{"compound": "MnW2Se2S4", "space_group": "Pc", "system": "(100) surface, ending in S over W, S and S, from the bulk band edges", "method": "hybrid DFT (HSE06)", "ionization energy [eV]": 5.0}
{"compound": "CaMg2F6", "space_group": "C2/m", "system": "(010) surface, ending in CaMg2F6 over CaMg2F6, from the bulk band edges", "method": "hybrid DFT (HSE06)", "ionization energy [eV]": 9.8}
{"compound": "NbVO5(100) surface", "space_group": "Pnma, #62", "system": "O termination above V, from the bulk band edges", "method": "hybrid DFT (HSE06)", "ionization energy [eV]": 9.4}
{"compound": "MgCd2Te3(010) surface", "space_group": "Cc, #9", "system": "MgCdTe2 termination above MgCdTe2, from the bulk band edges", "method": "r2SCAN+rVV10", "ionization energy [eV]": 5.8}